Computed values

Al (space group Fm-3m), Co-O pair (Co on Al's site and interstitial O), 108-site supercell by RPBE on rescaled r2SCAN geometries (remark: not checked against measurements; too high if the lone guest has a lower state with a moment; may not be converged with the k-mesh; only an order of magnitude, with no vibrational entropy) => log10 of the equilibrium pairing constant (the pairs' concentration over the product of the lone atoms', all per host atom, in dilute solution at 100 °C) 1.2, log10 of the equilibrium pairing constant (the pairs' concentration over the product of the lone atoms', all per host atom, in dilute solution at 400 °C) 1.2
Ru (space group P63/mmc, no. 194), complex of an interstitial O atom and a substitutional P_Ru defect, 96-atom host supercell by r²SCAN (remark: not checked against measurements; only an order of magnitude, with no vibrational entropy) => log10 of the equilibrium pairing constant (the pairs' concentration over the product of the lone atoms', all per host atom, in dilute solution at 100 °C) 19.4, log10 of the equilibrium pairing constant (the pairs' concentration over the product of the lone atoms', all per host atom, in dilute solution at 400 °C) 11.1
Cu (space group Fm-3m), Rh-N pair (Rh on Cu's site and interstitial N), 108-site supercell by PBEsol on rescaled r2SCAN geometries (remark: not checked against measurements; only an order of magnitude, with no vibrational entropy) => log10 of the equilibrium pairing constant (the pairs' concentration over the product of the lone atoms', all per host atom, in dilute solution at 100 °C) 2.9, log10 of the equilibrium pairing constant (the pairs' concentration over the product of the lone atoms', all per host atom, in dilute solution at 400 °C) 2.0
Mo (space group Im-3m), Mg-C pair (Mg on Mo's site and interstitial C), 108-site supercell by RPBE on rescaled r2SCAN geometries (remark: not checked against measurements; the interaction reaches far, so further shells and periodic images may matter; only an order of magnitude, with no vibrational entropy) => log10 of the equilibrium pairing constant (the pairs' concentration over the product of the lone atoms', all per host atom, in dilute solution at 100 °C) 3.9, log10 of the equilibrium pairing constant (the pairs' concentration over the product of the lone atoms', all per host atom, in dilute solution at 400 °C) 2.6
Co (space group Fm-3m), Ti-O pair (Ti on Co's site and interstitial O), 108-site supercell by RPBE on rescaled r2SCAN geometries (remark: not checked against measurements; only an order of magnitude, with no vibrational entropy) => log10 of the equilibrium pairing constant (the pairs' concentration over the product of the lone atoms', all per host atom, in dilute solution at 100 °C) 11.8, log10 of the equilibrium pairing constant (the pairs' concentration over the product of the lone atoms', all per host atom, in dilute solution at 400 °C) 6.9